rev-vdW-DF2 gives splitting of CH3N(CH)NH2* into co-products CH3NCH* and NH2* on the (0001) face of ruthenium (remark: this method missed its lab check) a reaction barrier measured from the adsorbed reactant of 0.22 eV. RPBE//rev-vdW-DF2 gives the elementary step SiHI2* + * → SiHI* + I* on C54-TiSi2(111) with Si termination a reaction barrier measured from the adsorbed reactant of 0.04 eV. rev-vdW-DF2 predicts that the TaN(10-11) surface reaction Ta(NH2)I* → Ta(NH2)* + I* (ε phase, N-terminated slab) (remark: this method missed its lab check) has a reaction barrier measured from the adsorbed reactant of 0.13 eV. optB88-vdW//rev-vdW-DF2 predicts that H atom transfer from adsorbed AlHBr2 to the Al-terminated Al3Ta(110) surface, leaving AlBr2* (remark: the same calculation in rev-vdW-DF2 missed its lab check; the top lies below the separated reactants or products) has a reaction barrier measured from the adsorbed reactant of 0.57 eV and a transition-state energy referenced to the vapour-phase reactant of -1.73 eV. RPBE//rev-vdW-DF2 gives the reaction CH3NC(CH3)N* → CH3CNCH3* + N* on Sc/Si-terminated ScSi(010) (axes c < a < b) (remark: the program warned about an electronic state) a reaction barrier measured from the adsorbed reactant of 1.46 eV. RPBE//rev-vdW-DF2 predicts that the loss of one H atom from adsorbed Ti(NH)I3 to the N/Ti-terminated TiN(100) surface, leaving TiNI3* and H* has a reaction barrier measured from the adsorbed reactant of 1.63 eV. RPBE//rev-vdW-DF2 predicts that the reaction MoOCl* → MoO* + Cl* on Mo(321) has a reaction barrier measured from the adsorbed reactant of 0.13 eV. rev-vdW-DF2 predicts that the bond scission of adsorbed CH3CH(CH3)OH that gives CH3C(CH3)OH* and H* on iridium (111) (remark: this method missed its lab check) has a reaction barrier measured from the adsorbed reactant of 0.80 eV and a transition-state energy referenced to the vapour-phase reactant of -0.06 eV. r2SCAN+rVV10//rev-vdW-DF2 predicts that splitting of Si(CH3)2(OH)* into co-products Si(CH3)(OH)* and CH3* on the (110) face of tungsten (remark: the same calculation in rev-vdW-DF2 missed its lab check) has a reaction barrier measured from the adsorbed reactant of 0.58 eV. RPBE//rev-vdW-DF2 predicts that the surface step SiFI3(ads) → SiI3(ads) + F(ads) on CsCl-structured RuSi(110) with mixed Ru/Si termination (remark: only an estimate, as no saddle converged; further bonds break past the saddle; the reactant is unbound in this method, so this means little) has a reaction barrier measured from the adsorbed reactant of 0.92 eV. optB88-vdW//rev-vdW-DF2 predicts that the fragmentation of adsorbed SiH2I2 into adsorbed SiH2I and one iodine adatom on the Si-terminated (112) face of tetragonal MoSi2 with silicon predeposited at an areal density of 16.9 atoms/nm² (slab cell with a surface area of 1.24 nm²) (remark: the same calculation in rev-vdW-DF2 missed its lab check on clean surfaces' barriers; the surface itself rearranges; the layer rearranges into a lower form than its reference; the layer has a lower arrangement that the search missed; counts from the reactant's rearranged layer) has a reaction barrier measured from the adsorbed reactant of 0.25 eV and a reverse reaction barrier with respect to separately adsorbed products of 1.66 eV. RPBE//rev-vdW-DF2 gives H atom transfer from adsorbed CH3C(CH3)NH to the Si-terminated TaSi2(10-12) surface, leaving CH3C(CH3)N* (remark: the surface itself rearranges) a reaction barrier measured from the adsorbed reactant of 1.12 eV and a transition-state energy referenced to the vapour-phase reactant of 0.53 eV. optB88-vdW//rev-vdW-DF2 predicts that the reaction AlH(Cp)* → Al(Cp)* + H* on Al-terminated Al3Ti(110) (remark: the same calculation in rev-vdW-DF2 missed its lab check) has a reaction barrier measured from the adsorbed reactant of 0.42 eV. RPBE//rev-vdW-DF2 gives the reaction CH2CHC* → CHCHC* + H* on Al/Sc-terminated Al3Sc(111) a reaction barrier measured from the adsorbed reactant of 0.64 eV. RPBE//rev-vdW-DF2 gives the bond scission of adsorbed CHNC(CH3)NC that gives CNC(CH3)NC* and H* on cobalt (0001) a reaction barrier measured from the adsorbed reactant of 0.07 eV. rev-vdW-DF2 predicts that the loss of one H atom from adsorbed CH3CHCH2 to the Al/Rh-terminated RhAl(110) surface, leaving CH3CHCH* and H* (remark: this method missed its lab check) has a reaction barrier measured from the adsorbed reactant of 0.61 eV and a transition-state energy referenced to the vapour-phase reactant of -0.42 eV.